(CH$_{3}$)$_{3}$CNH$_{2}$ on Ru(0001) with 1.3 cod nm⁻² preadsorbed, 1.59 nm² cell, cod: 1,5-cyclooctadiene by rev-vdW-DF2 (remark: this method missed its lab check on clean surfaces; the clean surface's cell may differ in width) -> change in adsorption energy from the clean surface (positive if weaker) 0.20 eV
reactant complex of the gas-phase ligand exchange MoH2(EtCp)2 + Al(CH3)3 → MoH(EtCp)2(CH3) + AlH(CH3)2, in the singlet electronic state by ωB97M-V//ωB97X-D3(BJ) (remark: not checked against measurements) -> enthalpy at 298 K relative to the separated reactants -70.1 kJ/mol
reaction Rh(hfac)(CO)2* → Rh(CO)2* + hfac* on Rh(211) precovered with 10.1 H per nm², 1.78 nm² cell, hfac: hexafluoroacetylacetonate by RPBE//rev-vdW-DF2 (remark: the barrier may be far too high, as the path may not begin at the reactant's lowest pose; DFT didn't follow the whole path; it binds differently on the clean surface; the clean surface's value is doubtful) -> energy of the transition state less that on the clean surface, both relative to the gas 1.67 eV
interstitial hydrogen near the interface between amorphous La$_{2}$O$_{3}$ and the underlying amorphous HfO$_{2}$, 1.2 Å from interface 1 in a-La$_{2}$O$_{3}$, bonded to 1 O for q = +1 and to 3 La for q = -1 by HSE06 (remark: one site in one model; a metastable level; includes a wider rearrangement of the stack; the H stays a proton, with its electrons on the stack's own atoms; not converged with the cell's size; this method missed its lab check; includes rebonding) -> vertical level above valence band of amorphous La2O3 (charge 0 to +1) 2.65 eV, relaxation energy after the vertical transition (charge 0 to +1) 1.46 eV, mass-weighted displacement ΔQ between the charge states (+1/0) 25.4 amu^½ Å
(0001)-oriented α-Al$_{2}$O$_{3}$ with a hydroxylated surface (15.3 bridging OH sites/nm²), band of the bend of CH bonded to two C (mixed with the C-C stretch of CH bonded to two C; the highest in wavenumber of 9 such; one mode per cell) at the reacting site after the step O-H* + SiPh(OMe)3 → O-SiPh(OMe)2* + MeOH, 1.4 nm² per periodic cell by PBEsol (remark: not checked against measurements; the product may have lower forms) -> infrared intensity (per cell, field normal to the surface) 0.4 km/mol
amorphous Ga2O3, O atom (bonded to 3 Ga at 1.83 to 2.10 Å), defect-free, quenched sample 5 by LAK on r2SCAN geometries (remark: such values missed their lab check; a learned potential made the glass) -> quadrupole coupling C_Q of ¹⁷O 2.58 MHz
m-hafnium dioxide, Ti–Zr defect pair (Ti$_{Hf}$–Zr$_{Hf}$), charge -2, spin 1, about C1 symmetry, nucleus: Hf with 7 O at 2.05 to 2.25 Å, 4.02 Å from the atom with the most spin by HSE06 (remark: hardly checked against measurements for such a metal; the isotropic part lacks core polarization) -> principal ¹⁷⁷Hf hyperfine value (smallest in size) 2.00 MHz, principal ¹⁷⁷Hf hyperfine value (middle in size) 2.04 MHz, principal ¹⁷⁷Hf hyperfine value (largest in size) 2.57 MHz
amorphous indium gallium zinc oxide with an atomic ratio of In:Ga:Zn = 1:3:2, O atom (bonded to 2 Ga and 2 Zn; 3.47 Å from the defect) at an O vacancy holding one H (charge +1; as H on metal; the missing O was bonded to 2 Ga and 2 Zn; nearest metals Zn at 1.7 Å, Ga at 1.9 Å, Ga at 2.3 Å, Zn at 2.4 Å and Ga at 3.4 Å) by r2SCAN (remark: not checked against measurements; a learned potential made the glass; without the cell's charged background, about 0.2 eV higher per unit of positive charge; with the core hole its sign may differ) -> initial-state O 1s binding-energy shift (relative to its element's mean in the defect-free film) 0.20 eV, initial-state O 1s binding-energy shift (relative to the same atom without the defect) -0.21 eV
bilayer of GaSe-type GaInSe2 (Se-In-Ga-Se from the bottom) on ZrSe2 in AbC CaaC stacking, stacking sequence read from the bottom up, capital letters denote anions, lattice-matched by strain by rev-vdW-DF2 (remark: not checked against measurements) -> electrostatic potential step (vacuum above minus below) 342.2 mV
an O vacancy with added H near the interface of monoclinic HfO2(001) on amorphous SiO2, 0.7 Å into the monoclinic HfO2 from interface 1 by HSE06 (remark: one site in one model; the defect moves or rebonds away from this site; the passivant doesn't stay bonded at the defect; a nearby site is lower; a lower state of another sort isn't counted; its depth differs with its charge; not checked against measurements) -> binding energy (positive if bound) relative to a free H atom (charge +2 before and after) 0.30 eV
near-interfacial V_O center in the Al$_{2}$O$_{3}$ (amorphous)/β-Ga$_{2}$O$_{3}$($\bar{2}$01) stack, 3.3 Å deep, β-Ga$_{2}$O$_{3}$ side of interface 1 by TASK (remark: one site in one model; a metastable level in HSE06; the same calculation in HSE06 missed its lab check) -> transition level above valence band of β-Ga2O3 (+2/+1) 2.49 eV, transition level above valence band of β-Ga2O3 (+1/0) 2.14 eV
an O vacancy holding one H in amorphous In2O3 (in cells of 150 atoms), mean over sites by DD-PBE0 (remark: a learned potential made the glass; not checked against measurements; only 5 of 12 sites gave a value; in r2SCAN it would probably ionise first at some sites) -> lowest single-hop barrier (charge +1, from H on metal to a hydroxyl) 1.10 eV
gas-phase dissociative electron attachment e⁻ + InH(NMe2)2 → In(NMe2)2⁻ + H by CCSD(T)//ωB97X-D3(BJ) (remark: not checked against measurements) -> thermochemical threshold energy at 0 K 0.92 eV
zircon (ZrSiO$_{4}$), Pt$_{i}$ diffusion, path: the lowest for long-range travel along one line, charge 0 by PBEsol (remark: a rival form or path lies close; not checked against measurements) -> lowest principal value of the saddle's elastic dipole less the ground state's orientation average (positive if it expands the crystal) -0.2 eV, middle principal value of the saddle's elastic dipole less the ground state's orientation average (positive if it expands the crystal) 0.6 eV, highest principal value of the saddle's elastic dipole less the ground state's orientation average (positive if it expands the crystal) 5.6 eV
Ge [Fd-3m], cleavage on the (111) plane, cut between atomic planes 2.46 Å apart by r2SCAN (remark: on a k-mesh that may miss the band edges) -> computed band gap (at a rigid opening of 1.4 Å) 0.00 eV, computed band gap (at a rigid opening of 1.9 Å) 0.00 eV, computed band gap (at a rigid opening of 2.6 Å) 0.00 eV, computed band gap (at a rigid opening of 3.6 Å) 0.00 eV
subsurface N_i below the stepped Ir(211) surface, weakest-bound N at 5.5 atoms/nm² (4/cell), most stable subsurface site at depth ≤ 2.15 Å, others still adsorbed by rev-vdW-DF2 -> vibrational frequency of N in the fixed host (lowest of three modes) 513 cm⁻¹, vibrational frequency of N in the fixed host (middle of three modes) 562 cm⁻¹, vibrational frequency of N in the fixed host (highest of three modes) 751 cm⁻¹
(001)-oriented monoclinic HfO$_{2}$ between (001)-oriented Ti$_{3}$AlC electrodes, C atom (bonded to 5 Ti at 2.02 to 2.12 Å and 1 La at 2.60 Å; bonded to the added La; 2.1 Å into the electrode from the electrode's outer plane) at La on Ti's site (0.5 Å outside the electrode's outer plane) in a stack by LAK ΔSCF on r2SCAN geometries (remark: atoms' shifts narrowly missed their lab check; one small model of the interface; atoms move off their sites; the stack's own moments are left out) -> core-level C 1s binding-energy shift (relative to the same atom without the defect) -0.19 eV
(101)-oriented α-cristobalite SiO$_{2}$ with a single-silanol surface concentration of 4.9 × 10¹⁴ cm⁻², N atom (in C8H21HfN2; bonded to 2 C and Hf; one of 2 alike) of the adsorbed product of the step O-Hf(NEt2)3* → O-HfH(NEt2)2* + EtN=CHMe (earlier: Hf(NEt2)4 binds at O-H and loses NEt2 as HNEt2), adsorbate coverage of 0.61 per nm² by PBEsol ΔSCF on r2SCAN+rVV10 geometries (remark: not checked against measurements; the product may have lower forms) -> core-level N 1s binding-energy shift (relative to N bonded to 2 C and Hf in gaseous Hf(NEt2)4) 0.11 eV
ZnO (P63mc) with Mn on 6.25% of the Zn sites (2.6×10²¹ cm⁻³), periodic array of neutral dopants, at the undoped r2SCAN lattice, no spin-orbit coupling by HSE06 on r2SCAN geometries (remark: not checked against measurements) -> band velocity relative to the undoped band's (corrected for the array's band folding, conduction band, at the level that one electron per dopant would reach) 1, spectral weight kept by the unfolded band (conduction band, at the level that one electron per dopant would reach) 99 %, share of the band on Mn (conduction band, at the level that one electron per dopant would reach) 1.8 %, share of the band on the replaced atom before doping (conduction band, at the level that one electron per dopant would reach) 2.7 %
nitrided SiO2 on the polar faces of 4H-SiC, Si atom (bonded to 1 F at 1.60 Å and 3 C at 1.88 Å; bonded to the added F; 0.8 Å into the 4H-SiC from the interface at the Si face (0001) of 4H-SiC) at a Si dangling bond (backed by three C) with added F (charge 0; at the interface at the Si face (0001) of 4H-SiC) in a stack by HSE06 (remark: one small model of the interface) -> intrinsic-atomic-orbital (IAO) charge of Si (ground state) 1.35 e
amorphous InGaO_x (In/Ga = 1/5), Ga atom (neighbours O at 1.84, 1.90 and 1.90 Å; H at 1.53 Å; nearest metal Ga at 3.00 Å; 1.53 Å from the defect) at interstitial H (charge -1; as H on metal; nearest metals Ga at 1.5 Å, Ga at 2.7 Å, Ga at 2.9 Å, In at 3.2 Å and Ga at 3.3 Å) by r2SCAN (remark: such values missed their lab check; a learned potential made the glass; usually not the lowest form at this charge; includes a lasting rearrangement of the glass) -> quadrupole coupling C_Q of ⁷¹Ga -28.5 MHz, field-gradient asymmetry η 0.67
hydroxylated monoclinic ZrO$_{2}$($\bar{1}$11) surface (4.5 bridging OH/nm²), surface O atom (bonded to 3 Zr, and to Zn of the adsorbate; 1.2 Å below the adsorbate-free surface's top heavy atom) beside intact adsorbed ZnEt2, adsorbate coverage of 0.75 per nm² by r2SCAN ΔSCF on r2SCAN+rVV10 geometries (remark: its lab check passed, but had no case like this; a bond of the surface opens) -> core-level O 1s binding energy (from the vacuum level of the adsorbate-free surface, calibrated to one measured line) 534.37 eV, core-level O 1s binding-energy shift (relative to the substrate's own line) -0.29 eV, initial-state part of the O 1s shift (relative to the substrate's own line) -0.24 eV, final-state (screening) part of the O 1s shift (relative to the substrate's own line) -0.05 eV
cubic yttrium(III) oxide [Ia$\bar{3}$, #206], F–Si defect pair (F$_{O}$–Si$_{Y}$), defect charge -1, C1 point symmetry by r2SCAN -> mean distance from Si to 2 O neighbours (for the defect's Si) 1.711 Å, mean distance from F to 2 Y neighbours (for the defect's F) 2.202 Å, net spin moment 1 μB
(110) surface of copper, initially bare, with 5.6 sulfur atoms added per square nanometer, recoil ejection of S from the surface, sulfur at the very top of the slab, attached through 5 S–Cu bonds, recoiling perpendicularly outward, 0 K, 0.72 nm² cell by r2SCAN molecular dynamics (remark: not checked against measurements) -> outward kinetic energy left to the S once it has escaped (estimated after a recoil of 5.351 eV) 0.15 eV, outward kinetic energy left to the S once it has escaped (estimated after a recoil of 7.299 eV) 2.18 eV